Computed values

Calculations on rubidium potassium rhenium oxide (RbK₂ReO₄) in I4̄, #82 with LDA yield a direction-averaged hole mass mh (harmonic mean) of 3.587 m_0.